Simulation summary

Task: estimate the rev-vdW-DF2 result for an ordered monolayer of the thiol C6H6S (R-SH → RS* + ½ H2, R = phenyl) on uncoated ZrN(100) substrate (4.77 molecules per nm², 2 per cell) (remark: this kind of calculation missed its lab check).
Answer: ML thickness (top atom of uncoated substrate to top atom of film, leaving out H) 6.0 Å

Q: What does rev-vdW-DF2 give for an ordered monolayer of the amine C8H19N (R-NH2 → RNH2*, R = octyl) on bare GaN(10-10) (2.43 molecules per nm², 2 per cell) (remark: this kind of calculation missed its lab check; protons moved, so the layer isn't quite the equation's product)?
A: The ML thickness (top atom of uncoated substrate to top atom of film, leaving out H) is 5.9 Å.

Task: estimate the rev-vdW-DF2 result for an ordered monolayer of the phosphonic acid C7H9O3P (R-PO(OH)2 → RPO3H* + H*, R = benzyl, H* on a surface anion) on bare AlN(10-10) (4.32 molecules per nm², 2 per cell) (remark: this kind of calculation missed its lab check; protons moved, so the layer isn't quite the equation's product; the molecules pull a cation off the surface, and may etch it).
Answer: ML thickness (top atom of uncoated substrate to top atom of film, leaving out H) 8.1 Å

Q: What does rev-vdW-DF2 give for an ordered monolayer of the thiol C6H6S (R-SH → RS* + ½ H2, R = phenyl) on Ta-terminated (0001) face of θ-TaN (3.84 molecules per nm², 2 per cell) (remark: this kind of calculation missed its lab check; a ring has leant over, and binds through its carbons)?
A: The ML thickness (top atom of uncoated substrate to top atom of film, leaving out H) is 4.3 Å.